First-principles data

Calculations on w-AlN:In with In at 8.33% of cation sites (film orientation (0001), +1% biaxial strain, Al44In4N48 simulation cell, one quasi-random structure) with r2SCAN+rVV10 (remark: this method missed its lab check) yield an optical permittivity perpendicular to c of 4.42 and an optical permittivity along c of 4.58.

With LDA, we obtain for wurtzite Al0.83Sc0.17N with Lu on 16.7% of the cation sites (stress-free, one quasi-random Al32Sc8Lu8N48 cell) (remark: the same calculation in r2SCAN+rVV10 missed its lab check) an optical permittivity perpendicular to c of 5.41 and an optical permittivity along c of 5.65.

With r2SCAN+rVV10, we obtain for P6_3mc AlN ((0001)-oriented film, -1% biaxial strain) (remark: this method missed its lab check) an optical permittivity perpendicular to c of 4.16 and an optical permittivity along c of 4.38.

With GGA-PBEsol, we obtain for wurtzite AlN with B on 25% of the cation sites, with the dopants filling whole columns along c (stress-free, Al36B12N48 cell) (remark: the same calculation in r2SCAN+rVV10 missed its lab check) an optical permittivity perpendicular to c of 4.74 and an optical permittivity along c of 4.93.

Calculations on wurtzite AlN with Sr on 25% of the cation sites and Ti on 25% of the cation sites (stress-free, one quasi-random Al24Sr12Ti12N48 cell) with r2SCAN+rVV10 (remark: this method missed its lab check) yield an optical permittivity perpendicular to c of 5.73 and an optical permittivity along c of 5.76.

Calculations on wurtzite AlN with Ge on 18.8% of the cation sites and compensating vacancies on 6.25% of the cation sites (stress-free, one quasi-random Al36Ge9N48 cell) with LDA (remark: the same calculation in r2SCAN+rVV10 missed its lab check) yield an optical permittivity perpendicular to c of 4.69 and an optical permittivity along c of 4.87.

Calculations on w-Ga0.75Sc0.25N:Gd with Gd at 2.08% of cation sites (stress-free, Ga35Sc12GdN48 SQS supercell, one configuration) with HSE06 (remark: the same calculation in r2SCAN+rVV10 missed its lab check) yield an optical permittivity perpendicular to c of 5.36 and an optical permittivity along c of 5.48.

Calculations on wurtzite GaN with Lu on 16.7% of the cation sites ((0001) film at +2% biaxial strain, one quasi-random Ga40Lu8N48 cell) with GGA-PBEsol (remark: the same calculation in r2SCAN+rVV10 missed its lab check) yield an optical permittivity perpendicular to c of 6.29 and an optical permittivity along c of 6.40.

With r²SCAN, we obtain for wurtzite AlN with 8.33% Ga and 8.33% Gd on the cation sublattice (stress-free, Al40Ga4Gd4N48 SQS supercell, one configuration) (remark: the same calculation in r2SCAN+rVV10 missed its lab check) an optical permittivity perpendicular to c of 4.63 and an optical permittivity along c of 4.75.

With LDA, we obtain for wurtzite AlN with 25% Y on the cation sublattice, the Y atoms occupying only every other basal plane (unstrained Al36Y12N48 supercell) (remark: the same calculation in r2SCAN+rVV10 missed its lab check) an optical permittivity perpendicular to c of 5.54 and an optical permittivity along c of 5.34.

Calculations on wurtzite AlN:Be (6.25% of cation sites) with compensating N vacancies (2.08% of N sites) (stress-free, Al45Be3N47 SQS supercell, one configuration) with GGA-PBEsol (remark: the same calculation in r2SCAN+rVV10 missed its lab check) yield an optical permittivity perpendicular to c of 4.60 and an optical permittivity along c of 4.86.

Calculations on Zr-doped wurtzite Al0.75Sc0.25N with Zr on 6.25% of cation sites and charge-compensating vacancies on 2.08% of cation sites (film orientation (0001), -3% biaxial strain, Al32Sc12Zr3N48 simulation cell, one quasi-random structure) with LDA (remark: the same calculation in r2SCAN+rVV10 missed its lab check) yield an optical permittivity perpendicular to c of 5.44 and an optical permittivity along c of 5.74.

Calculations on wurtzite GaN with Ca on 8.33% of the cation sites and Hf on 8.33% of the cation sites ((0001) film at +2% biaxial strain, one quasi-random Ga40Ca4Hf4N48 cell) with r²SCAN (remark: the same calculation in r2SCAN+rVV10 missed its lab check) yield an optical permittivity perpendicular to c of 5.77 and an optical permittivity along c of 5.85.

Calculations on wurtzite-structure GaN alloyed with Sc at 16.7% cation-site occupancy, Sc atoms filling entire columns along c (unstrained Ga40Sc8N48 supercell) with HSE06 (remark: the same calculation in r2SCAN+rVV10 missed its lab check) yield an optical permittivity perpendicular to c of 5.24 and an optical permittivity along c of 5.34.

With r2SCAN+rVV10, we obtain for wurtzite GaN:Zn (12.5% of cation sites) with compensating N vacancies (4.17% of N sites) (stress-free, Ga42Zn6N46 SQS supercell, one configuration) (remark: this method missed its lab check) an optical permittivity perpendicular to c of 5.79 and an optical permittivity along c of 5.94.

Calculations on wurtzite ZnO with Li on 4.17% of the cation sites and Y on 4.17% of the cation sites (stress-free, one quasi-random Zn44Li2Y2O48 cell) with r2SCAN+rVV10 (remark: this method missed its lab check) yield an optical permittivity perpendicular to c of 4.23 and an optical permittivity along c of 4.28.

Calculations on w-Ga0.75Sc0.25N:B with B at 16.7% of cation sites (stress-free, Ga28Sc12B8N48 SQS supercell, one configuration) with r2SCAN+rVV10 (remark: this method missed its lab check) yield an optical permittivity perpendicular to c of 5.87 and an optical permittivity along c of 6.00.

Calculations on wurtzite AlN with 25% Mg and 12.5% Ta on the cation sublattice (film orientation (0001), -1% biaxial strain, Al30Mg12Ta6N48 simulation cell, one quasi-random structure) with r²SCAN (remark: the same calculation in r2SCAN+rVV10 missed its lab check) yield an optical permittivity perpendicular to c of 4.72 and an optical permittivity along c of 5.06.

With LDA, we obtain for wurtzite AlN with 16.7% Zn and 16.7% Si on the cation sublattice (film orientation (0001), 0% biaxial strain, Al32Zn8Si8N48 simulation cell, one quasi-random structure) (remark: the same calculation in r2SCAN+rVV10 missed its lab check) an optical permittivity perpendicular to c of 4.76 and an optical permittivity along c of 4.98.

Calculations on wurtzite Al0.83Sc0.17N with La on 8.33% of the cation sites (stress-free, one quasi-random Al36Sc8La4N48 cell) with GGA-PBEsol (remark: the same calculation in r2SCAN+rVV10 missed its lab check) yield an optical permittivity perpendicular to c of 5.57 and an optical permittivity along c of 5.76.

With r²SCAN, we obtain for wurtzite AlN with 16.7% Ca and 16.7% Ti on the cation sublattice (film orientation (0001), +1% biaxial strain, Al32Ca8Ti8N48 simulation cell, one quasi-random structure) (remark: the same calculation in r2SCAN+rVV10 missed its lab check) an optical permittivity perpendicular to c of 5.16 and an optical permittivity along c of 5.35.

Calculations on wurtzite Al0.67Sc0.33N:Zn (12.5% of cation sites) with compensating N vacancies (4.17% of N sites) (stress-free, Al26Sc16Zn6N46 SQS supercell, one configuration) with HSE06 (remark: the same calculation in r2SCAN+rVV10 missed its lab check) yield an optical permittivity perpendicular to c of 4.91 and an optical permittivity along c of 5.19.

Calculations on wurtzite AlN with 16.7% Mg and 8.33% Ta on the cation sublattice (film orientation (0001), -2% biaxial strain, Al36Mg8Ta4N48 simulation cell, one quasi-random structure) with GGA-PBEsol (remark: the same calculation in r2SCAN+rVV10 missed its lab check) yield an optical permittivity perpendicular to c of 4.96 and an optical permittivity along c of 5.27.

With r²SCAN, we obtain for wurtzite Al0.75Sc0.25N with 4.17% Ca and 4.17% Si on the cation sublattice (stress-free, Al32Sc12Si2Ca2N48 SQS supercell, one configuration) (remark: the same calculation in r2SCAN+rVV10 missed its lab check) an optical permittivity perpendicular to c of 4.84 and an optical permittivity along c of 5.03.

With HSE06, we obtain for w-ZnO:Be with Be at 8.33% of cation sites (stress-free, Zn44Be4O48 SQS supercell, one configuration) (remark: the same calculation in r2SCAN+rVV10 missed its lab check) an optical permittivity perpendicular to c of 3.66 and an optical permittivity along c of 3.73.

Calculations on oxygen-doped wurtzite AlN (12.5% of the anion sites) with 4.17% compensating cation vacancies (unstrained Al46N42O6 supercell) with r²SCAN (remark: the same calculation in r2SCAN+rVV10 missed its lab check) yield an optical permittivity perpendicular to c of 3.96 and an optical permittivity along c of 4.13.

Calculations on wurtzite AlN with 8.33% Mg and 8.33% Hf on the cation sublattice (film orientation (0001), -1% biaxial strain, Al40Mg4Hf4N48 simulation cell, one quasi-random structure) with LDA (remark: the same calculation in r2SCAN+rVV10 missed its lab check) yield an optical permittivity perpendicular to c of 4.79 and an optical permittivity along c of 5.09.

Calculations on w-GaN:Sc with Sc at 50% of cation sites (film orientation (0001), -3% biaxial strain, Ga24Sc24N48 simulation cell, one quasi-random structure) with GGA-PBEsol (remark: the same calculation in r2SCAN+rVV10 missed its lab check) yield an optical permittivity perpendicular to c of 6.31 and an optical permittivity along c of 6.56.

With LDA, we obtain for wurtzite ZnO with Be on 41.7% of the cation sites (stress-free, one quasi-random Zn28Be20O48 cell) (remark: the same calculation in r2SCAN+rVV10 missed its lab check) an optical permittivity perpendicular to c of 3.91 and an optical permittivity along c of 4.01.

With r²SCAN, we obtain for wurtzite AlN with 16.7% Mg and 16.7% Ti on the cation sublattice (film orientation (0001), +1% biaxial strain, Al32Mg8Ti8N48 simulation cell, one quasi-random structure) (remark: the same calculation in r2SCAN+rVV10 missed its lab check) an optical permittivity perpendicular to c of 4.95 and an optical permittivity along c of 5.27.

Calculations on wurtzite GaN with 16.7% Mg and 16.7% Zr on the cation sublattice (stress-free, Ga32Mg8Zr8N48 SQS supercell, one configuration) with GGA-PBEsol (remark: the same calculation in r2SCAN+rVV10 missed its lab check) yield an optical permittivity perpendicular to c of 6.28 and an optical permittivity along c of 6.49.

With r²SCAN, we obtain for Ti-doped wurtzite GaN with Ti on 12.5% of cation sites and charge-compensating vacancies on 4.17% of cation sites (stress-free, Ga40Ti6N48 SQS supercell, one configuration) (remark: the same calculation in r2SCAN+rVV10 missed its lab check) an optical permittivity perpendicular to c of 5.65 and an optical permittivity along c of 5.80.